First-principles data

Within rVV10, HfSn2S5Se [P3m1, No. 156] (remark: without LO-TO splitting) is found to have a highest-frequency Γ mode without LO–TO splitting of 328 cm⁻¹.

Within PET-OMAD-S (machine-learned potential), ε-Au3In (at a pressure of 3 GPa) (remark: without LO-TO splitting) is found to have a highest-frequency Γ mode without LO–TO splitting of 166 cm⁻¹.

SrMgO2 [P4/mmm, No. 123] was studied in DFT-PBEsol (remark: without LO-TO splitting), where its highest-frequency Γ mode without LO–TO splitting equals 477 cm⁻¹.

Within DFT-r2SCAN, ScAgSe2 [P-42_1m, No. 113] (remark: without LO-TO splitting) is found to have a highest-frequency Γ mode without LO–TO splitting of 230 cm⁻¹.

Within PET-OMat-S (machine-learned potential), Hg5SSe4 [R3m, No. 160] (remark: without LO-TO splitting) is found to have a highest-frequency Γ mode without LO–TO splitting of 228 cm⁻¹.

HfZrO [P3m1, No. 156] was studied in MACE-MPA-0 (machine-learned potential) (remark: without LO-TO splitting), where its highest-frequency Γ mode without LO–TO splitting equals 336 cm⁻¹.

Within DFT-PBEsol, Ti2MoRu [Fm-3m, No. 225] (remark: without LO-TO splitting) is found to have a highest-frequency Γ mode without LO–TO splitting of 273 cm⁻¹.

BaBiO2I [I4mm, No. 107] was studied in DFT-PBEsol (remark: without LO-TO splitting), where its highest-frequency Γ mode without LO–TO splitting equals 392 cm⁻¹.

Within DFT-HSE06, W3Mn [Fm-3m] (remark: without LO-TO splitting) is found to have a highest-frequency Γ mode without LO–TO splitting of 236 cm⁻¹.

Within DFT-PBEsol, RhAl3S6 [R-3, No. 148] (-0.8% [0001] uniaxial strain) (remark: without LO-TO splitting) is found to have a highest-frequency Γ mode without LO–TO splitting of 399 cm⁻¹.

Within DFT-r2SCAN, CdHgSTe [R3m, No. 160] (under biaxial strain of -2.4% in the (10-10) plane) (remark: without LO-TO splitting) is found to have a highest-frequency Γ mode without LO–TO splitting of 289 cm⁻¹.

Within DFT-r2SCAN, SrHfV2O8 [C2/m] (+1.5% uniaxial strain along [001]) (remark: without LO-TO splitting) is found to have a highest-frequency Γ mode without LO–TO splitting of 971 cm⁻¹.

Nb3Mo5 [P4mm, No. 99] was studied in DFT-PBEsol (remark: without LO-TO splitting), where its highest-frequency Γ mode without LO–TO splitting equals 267 cm⁻¹.

CdSe [Fm-3m] (-2.4% biaxial strain in the (110) plane) was studied in DFT-HSE06 (remark: without LO-TO splitting), where its highest-frequency Γ mode without LO–TO splitting equals 122 cm⁻¹. In experiments on unstrained CdSe (wurtzite, P63mc), the zone-centre TO phonon is 172 cm⁻¹ (E1 (E perpendicular to c)).

HfMoSe2Te2 [P-3m1, No. 164] (lattice fixed to that of HfZrSe2Te2) was studied in rVV10 (remark: without LO-TO splitting), where its highest-frequency Γ mode without LO–TO splitting equals 215 cm⁻¹.

Sc2RuIn [P4/mmm, No. 123] (at a pressure of 1.5 GPa) was studied in DFT-HSE06 (remark: without LO-TO splitting), where its highest-frequency Γ mode without LO–TO splitting equals 315 cm⁻¹.